{"formula": "monoclinic HfO2", "case": "nearest-neighbor Ba_Hf–Si_Hf pair", "xc": "PBE0", "binding energy E_b (Ba_Hf^2- + Si_Hf^0 -> (Ba_Hf–Si_Hf)^2-, positive means attraction) [eV]": 1.40}
{"formula": "monoclinic ZrO2", "sg": "P21/c", "case": "Ga on Zr's site next to N on O's site", "xc": "hybrid DFT (HSE06)", "remark": "Ga_Zr–N_O(+6) may not be converged; the host may rearrange around Ga_Zr(+1)", "binding energy E_b (Ga_Zr^1+ + N_O^5+ -> (Ga_Zr–N_O)^6+, positive means attraction) [eV]": 2.21}
{"formula": "alpha-Al2O3", "case": "nearest-neighbor Si_Al–H_i pair", "xc": "hybrid DFT (HSE06)", "remark": "Si_Al–H_i(-2) has rearranged away from the named sites; some electrons of Si_Al(-3) may be the host's own", "binding energy E_b (E_F at the CBM, positive means attraction) [eV]": 0.96}